First-principles data

Crystal; Symmetry; Method; Remark; Result
cubic perovskite MoPbO₃; Pm3̄m; r²SCAN; without LO-TO splitting; highest optical phonon frequency at Γ 567 cm⁻¹
Ba₄KP₃O; I4/mcm; r2SCAN+D3(BJ)-ATM; -; compression modulus 35 GPa